{"compound": "pristine Si–O bond near the a-SiO2/a-InGaZnO4 interface (structural model 2)", "system": "0.8 Å into the amorphous SiO2 from interface 2, total charge 0, reaction: Si-O + H2 → Si-H + H-O", "method": "r2SCAN+rVV10", "remark": "one path at one site in one model; more than one step, with one saddle converged; not checked against measurements", "activation barrier in the forward direction [eV]": 1.77, "reverse activation energy [eV]": 0.29}
{"compound": "stepped (000-1) surface of 4H-SiC (bilayer step height), all other surface sites capped by H", "system": "reaction NH3(g) → NH2* + H* (dissociative adsorption) at two neighbouring atoms of a step's edge (bare Si and bare Si), 2.62 nm² slab cell", "method": "HSE06-D3(BJ)//r2SCAN+rVV10", "remark": "not checked against measurements; a structure isn't fully relaxed; its electronic state is in doubt", "E_ads before reaction (negative = bound) [eV]": -1.31, "reaction energy with the separated reactants as the zero of energy, to the product [eV]": -3.62}
{"compound": "N-doped amorphous In-Ga-O (one N_O, In:Ga = 1:5)", "system": "O site originally coordinated by three Ga at 1.91, 2.06 and 2.07 Å and one In at 2.33 Å", "method": "r²SCAN", "remark": "a learned potential made the glass; not checked against measurements, and a related check on crystals missed; one site in one model", "reaction energy for filling the oxygen vacancy with ½N2 (charge state 0 → -1, Fermi level at the CBM, negative if favorable) [eV]": -0.67, "reaction energy for filling the oxygen vacancy with ½N2 (charge state +2 → -1, Fermi level at the CBM, negative if favorable) [eV]": -0.53}
{"compound": "aluminum- and tantalum-doped TiO2 anatase (1 Al and 1 Ta in place of titanium in 8 formula units)", "system": "minimum-energy configuration among those examined, no residual stress, sp. gr. P-42m", "method": "LDA", "remark": "not checked against measurements", "computed electronic band gap [eV]": 2.12}
{"compound": "BMe3 adsorbed on bare W(110)", "system": "non-dissociative adsorption, θ = 0.88 nm⁻²", "method": "r2SCAN+rVV10", "slab deformation energy [eV]": 0.25, "adsorbate distortion energy [eV]": 1.89, "interaction energy of the strained adsorbate and surface in the distortion/interaction analysis [eV]": -3.89, "E_ads,nl (nonlocal dispersion part of the adsorption energy) [eV]": -0.57}
{"compound": "reaction Mo((CH3)3CN)2Cl2* + Al* → Mo((CH3)3CN)2Cl* + AlCl* on Mo(110)", "method": "RPBE//rev-vdW-DF2", "remark": "this method puts whole depositions too far uphill", "ΔE_rxn (species adsorbed separately) [eV]": -0.18}
{"compound": "H loss from CH3CHC* to give CH2CHC* and H* on the Si-terminated (10-11) facet of hexagonal-phase MoSi2", "method": "r2SCAN+rVV10//rev-vdW-DF2", "remark": "not checked against measurements", "ΔE_rxn (species adsorbed separately) [eV]": 0.01}
{"compound": "amorphous InGaZnO4 of low density (5.53 g/cm³)", "system": "O atom (bonded to 1 In, 2 Ga and 1 Zn; 3.75 Å from the defect) at an O vacancy holding one H (charge -1; as H on metal; the missing O was bonded to 2 In and 1 Zn; nearest metals In at 2.0 Å, In at 2.1 Å, Zn at 2.7 Å, Zn at 3.5 Å and In at 3.6 Å)", "method": "r²SCAN", "remark": "not checked against measurements; a learned potential made the glass; it may ionize in a larger cell; metals trap two of the electrons, and in HSE06 such forms are almost never as stable as charge +1; without the cell's charged background, about 0.2 eV higher per unit of positive charge; with the core hole its sign may differ", "O 1s binding energy shift without final-state effects, relative to the O average in the defect-free film [eV]": 0.07, "initial-state O 1s core-level shift (CLS) from the same atom's binding energy in the pristine structure [eV]": 0.13}
{"compound": "gaseous AsMe2(NCO)", "method": "PBE0-D3(BJ)", "electric dipole moment [D]": 3.53, "HOMO eigenvalue [eV]": -7.12, "computed HOMO-LUMO separation [eV]": 6.52, "ZPE [kJ mol⁻¹]": 229.5, "standard molar entropy S°_m(298 K) [J/(mol K)]": 378, "calculated harmonic wavenumber of the strongest IR absorption band [cm^-1]": 2342}
{"compound": "SiH2Cl adsorbed on Si-terminated C54-TiSi2(111) precovered with 8.8 Br per nm²", "system": "1.36 nm² cell", "method": "optB88-vdW//rev-vdW-DF2", "remark": "the same calculation in rev-vdW-DF2 missed its lab check on clean surfaces; the surface itself rearranges; the layer has a lower arrangement that the search missed; the search may have missed a lower arrangement of the layer; may include a further rebuilding of the surface; the layer is metastable", "reaction energy to form it from the gases SiH4, HCl and H2 [eV]": -0.84, "adsorption energy difference from the bare surface (positive if weaker) [eV]": 0.51}
{"compound": "fluorine at the coincidence-lattice interface of copper (111) with the tantalum-terminated (0001) face of WC-type TaN", "system": "areal solute density 1/0.66 nm⁻², commensurate 4:3 surface cells, θ = 30°, ε(TaN) = -0.6%, -0.6%", "method": "RPBE", "remark": "not checked against measurements; an idealized interface, with no sites tried inside the TaN; the two sides sheared, so it depends on the coverage", "lowest segregation energy, referenced to a substitutional site in bulk Cu (negative values favour segregation) [eV]": -0.80}
{"compound": "tetragonal WSi2 (tungsten disilicide)", "space_group": "#139", "system": "randomly distributed substitutional Ge on Si sites, concentration 5% on the silicon sublattice, 3.2 per 100 sites overall", "method": "PBEsol", "minimum interatomic distance r_min for Ge-Ge pairs [angstrom]": 2.66, "smallest separation between any germanium atom and its nearest tungsten neighbour [angstrom]": 2.62, "smallest separation between any germanium atom and its nearest silicon neighbour [angstrom]": 2.61, "minimum interatomic distance r_min for W-W pairs [angstrom]": 3.18, "smallest separation between any tungsten atom and its nearest silicon neighbour [angstrom]": 2.57, "minimum interatomic distance r_min for Si-Si pairs [angstrom]": 2.57}
{"compound": "bare α-Al2O3(0001)", "system": "N atom (in C8H24N4Ta; bonded to 2 C and Ta; one of 2 alike) of reacted Ta(NMe2)5 (split into C8H24N4Ta (on Al and O) and C2H6N (on Al)), coverage 0.73 per nm²", "method": "PBEsol ΔSCF on r2SCAN+rVV10 geometries", "remark": "its lab check passed, but had no case like this; other products may be lower", "N 1s core-level binding energy (CLBE, from the surface's pre-adsorption vacuum level, aligned to one measured peak) [eV]": 404.04}
{"compound": "bare Cu(111) slab", "system": "MoO2Cl2 adsorbed on a full inhibitor layer of acetylacetone (enol) (bound by Hacac → C5H7O2* + ½ H2; 2.7 per nm²), less one molecule per cell,, lateral cell area: 1.48 nm²", "method": "transition-state theory on r2SCAN+rVV10", "remark": "not checked against measurements; with estimated vibrations", "activation energy of non-dissociative desorption at 400 °C (Arrhenius) [eV]": 1.89, "log10 of the attempt frequency for molecular desorption in s⁻¹ at 400 °C": 17.4, "log10 of the molecular desorption rate constant in s⁻¹ at 250 °C": -0.8, "log10 of the molecular desorption rate constant in s⁻¹ at 400 °C": 3.3, "log10 of the molecular desorption rate constant in s⁻¹ at 550 °C": 5.9}
{"compound": "the gas-phase reaction B(nPr)Cl2 → BHCl2 + propene", "method": "PBE0-D3(BJ)", "remark": "not checked against measurements", "ΔH_298K for the reaction [kJ mol⁻¹]": 145.9, "ΔS_rxn at 298 K and 1 bar [J/(mol K)]": 164}
{"compound": "CNH(ads) → CN(ads) + H(ads) on Si-terminated Mo5Si3(110)", "method": "harmonic transition-state theory on rev-vdW-DF2", "remark": "this method missed its lab check on barriers", "log₁₀ of the forward rate constant kf (s⁻¹) at 200 °C": 6.6, "log₁₀ of the forward rate constant kf (s⁻¹) at 300 °C": 7.7, "log₁₀ of the forward rate constant kf (s⁻¹) at 400 °C": 8.5, "log10 of the reverse rate coefficient in s⁻¹ per surface site at 300 °C, for unit coverages of the reacting species": 3.1}
{"compound": "an isolated pair of neutral Ga and Cs atoms", "system": "lowest electronic state found, spin-unrestricted", "method": "scalar-relativistic Hartree-Fock", "remark": "unlike r2SCAN's", "number of spin-up minus spin-down electrons with the atoms 0.35 Å apart": 2, "number of spin-up minus spin-down electrons with the atoms 0.4 Å apart": 2}
{"compound": "gas-phase DEA channel SnF(NH2)3 + e⁻ → SnF(NH2)2 + NH2⁻", "method": "ωB97M-V//ωB97X-D3(BJ)", "remark": "not checked against measurements", "reaction threshold energy from thermochemistry at 0 K [eV]": 2.45}
{"compound": "H/Si(110) (H-capped everywhere but the reacting site)", "system": "band of the Si-N stretch of NH2 bonded to Si (mixed with the motion of the slab's own bonds; one mode per cell) at the reacting site after the step NH3(g) → NH2* + H* (at two bonded surface atoms (bare Si and bare Si)), lateral cell size 1.3 nm²", "method": "r2SCAN+rVV10", "remark": "the product may have lower forms", "harmonic frequency [cm^-1]": 823, "vibrational wavenumber in the harmonic approximation with hydrogen exchanged for deuterium [cm^-1]": 781}
{"compound": "the aqueous oxidation of the In-P bond of InCl2(H2O)-PH2 (a cluster model of InP) by H2O2", "system": "3 further explicit waters, etchant at 1 mol/L, multistep oxidation", "method": "r2SCAN-D4/SMD//B3LYP-D4", "remark": "this method missed its lab check; includes the metal's uptake of water; the metal may hold too few waters", "G(product complex) − G(separated reactants) at 25 °C [kJ mol⁻¹]": -337.9}
{"compound": "reaction AlH2(Me-amd)* → AlH(Me-amd)* + H* on Ru(0001)", "system": "Me-amd: N,N'-dimethylacetamidinate", "method": "harmonic transition-state theory on r2SCAN+rVV10//rev-vdW-DF2", "remark": "the same calculation in rev-vdW-DF2 missed its lab check on barriers", "log₁₀ of the forward rate constant kf (s⁻¹) at 200 °C": 13.0, "log₁₀ of the forward rate constant kf (s⁻¹) at 300 °C": 13.0, "log₁₀ of the forward rate constant kf (s⁻¹) at 400 °C": 13.1, "log10 of the reverse rate coefficient in s⁻¹ per surface site at 300 °C, for unit coverages of the reacting species": 12.5, "log₁₀ of the surface reaction probability per collision from the gas phase at 300 °C": 0.0}
{"compound": "amorphous In-Ga-Zn oxide (In:Ga:Zn = 1:3:2)", "system": "Zn atom (bonded to 4 O at 1.94 to 2.02 Å), defect-free, quenched sample 4", "method": "r²SCAN", "remark": "such values missed their lab check; a learned potential made the glass; the sign means little, as η is near 1", "QCC C_Q for Zn-67 [MHz]": -14.1, "EFG asymmetry parameter η": 0.91}
{"compound": "zirconium–mercury neutral-atom pair in isolation", "system": "lowest state found, E(AB) − E(A) − E(B)", "method": "scalar-relativistic MP2", "remark": "not checked against measurements", "two-body interaction energy at 1.5 Å separation [eV]": 33.84, "two-body interaction energy at 1.6 Å separation [eV]": 23.05, "two-body interaction energy at 1.8 Å separation [eV]": 10.69, "two-body interaction energy at 2 Å separation [eV]": 4.802, "two-body interaction energy at 2.2 Å separation [eV]": 1.978, "two-body interaction energy at 2.4 Å separation [eV]": 0.682}
{"compound": "Al", "space_group": "Fm-3m", "system": "cleavage through a sheet of Ga on Al sites in the (111) plane, 3.63 Ga per nm² or 1 per 4 primitive cells of the plane, neutral cell, cut between atomic planes 2.30 Å apart", "method": "r2SCAN+rVV10 on r2SCAN geometries", "remark": "not checked against measurements", "energy per unit cross-sectional area to cleave into two relaxed surfaces [J/m^2]": 2.06}
{"compound": "bare 2×1-reconstructed diamond(100), dimers symmetric, following oxygen adsorption to 15.8 × 10¹⁴ cm⁻²", "system": "reaction O(g) → O(surface), lateral cell area of 1.01 nm²", "method": "HSE06//r2SCAN+rVV10", "remark": "r2SCAN+rVV10 missed its lab check on metals; a rebuilt layer, which a real surface needn't reach; r2SCAN+rVV10's magnetism here may be an artefact", "coverage-averaged reaction energy, 0 → this coverage [eV]": -5.57}
{"compound": "aqueous Si(OH)3-OSi(OH)3 + F⁻ reaction (Si–O cleavage, SiO2 cluster model)", "system": "associative attack at 1 molar etchant, with 6 more water molecules included explicitly", "method": "LC-ωPBE-D3(BJ)/SMD//B3LYP-D4", "remark": "this method missed its lab check; the change with temperature is unreliable", "decadic logarithm of the Eyring–Polanyi rate per bond in s⁻¹ at 80 °C with etchant at 1 mol dm⁻³": 4.0}
{"compound": "orthorhombic Y3Ge4", "space_group": "#63", "system": "crystal structure from r²SCAN, cell edges a, b, c in order of increasing length", "method": "r2SCAN + spin-orbit coupling", "areal ballistic conductance for transport normal to the (001) plane [×10¹⁵ S/m²]": 0.272, "areal ballistic conductance for transport normal to the (100) plane [×10¹⁵ S/m²]": 0.286, "areal ballistic conductance for transport normal to the (010) plane [×10¹⁵ S/m²]": 0.222, "areal ballistic conductance for transport normal to the (110) plane [×10¹⁵ S/m²]": 0.281, "areal ballistic conductance for transport normal to the (101) plane [×10¹⁵ S/m²]": 0.285, "areal ballistic conductance for transport normal to the (011) plane [×10¹⁵ S/m²]": 0.230}
{"compound": "amorphous Ga-Zn mixed oxide with a molar Ga-to-Zn ratio of 2:1", "system": "O atom (bonded to 2 Ga and 2 Zn; 3.50 Å from the defect) at an O vacancy (charge +2; the missing O was bonded to 3 Ga; nearest metals Ga at 2.4 Å, Ga at 2.5 Å, Ga at 2.6 Å, Ga at 2.8 Å and Zn at 3.0 Å)", "method": "HSE06 on r2SCAN geometries", "remark": "such values missed their lab check; a learned potential made the glass; includes a lasting rearrangement of the glass", "¹⁷O NMR quadrupolar coupling parameter C_Q [MHz]": -3.25}
{"compound": "amorphous SiO2 with 4.1 OH per nm²", "system": "reaction [C2H3O2]* + Mo(CO)6 → [C2H3O2]Mo(CO)5* + CO at a full inhibitor layer of acetic acid (bound by AcOH + OH* → C2H3O2* + H2O; 3.4 per nm²), 1.45 nm² cell, gas at 10 Pa", "method": "transition-state theory on optB88-vdW//r2SCAN+rVV10", "remark": "not checked against measurements; from a constrained structure, not a true saddle; one patch of a glass that a learned potential made; the slab has a lower form; with estimated vibrations", "common logarithm of the net per-site reaction rate in s⁻¹ at 150 °C, competition from other reactions ignored": -7.5, "common logarithm of the net per-site reaction rate in s⁻¹ at 250 °C, competition from other reactions ignored": -6.1, "common logarithm of the net per-site reaction rate in s⁻¹ at 350 °C, competition from other reactions ignored": -5.1}
{"compound": "gaseous IrF3(OH)", "system": "name: trifluoro(hydroxo)iridium", "method": "PBE0-D3(BJ)//ωB97X-D3(BJ)", "remark": "not checked against measurements", "electron affinity at the fixed neutral geometry [eV]": 3.35, "electron affinity E(optimized neutral) − E(optimized anion) [eV]": 3.64, "anion VDE [eV]": 4.03}
{"compound": "Mo/o-Hf0.5Zr0.5O2/Mo stack in short circuit ((001)-oriented Pca2_1 film, (110)-oriented metal)", "system": "8 cation planes thick, ordered alloy, bcc Mo strained to fit the film, abrupt single-domain model, polarization counted from cubic fluorite, with 1/2 O removed and 1/2 F added for each outermost cation at its top interface, polarized toward the top interface, at the interface that the polarization points toward", "method": "r2SCAN+rVV10", "remark": "not checked against measurements", "interfacial Zr–Mo contact density (Zr in the film, Mo in the electrode) [per nm²]": 13.9, "minimum d(Zr–Mo) across the interface (film Zr, electrode Mo) [angstrom]": 2.76, "mean separation of film Zr and electrode Mo atoms in contact across the interface [angstrom]": 3.21, "interfacial Hf–Mo contact density (Hf in the film, Mo in the electrode) [per nm²]": 13.9, "minimum d(Hf–Mo) across the interface (film Hf, electrode Mo) [angstrom]": 2.80, "mean separation of film Hf and electrode Mo atoms in contact across the interface [angstrom]": 3.25}
{"compound": "polar dissociation of an isolated Ni(OH)2 molecule to Ni(OH)⁺ and OH⁻ by electron impact", "method": "ωB97M-V//ωB97X-D3(BJ)", "remark": "not checked against measurements", "reaction threshold energy from thermochemistry at 0 K [eV]": 10.68}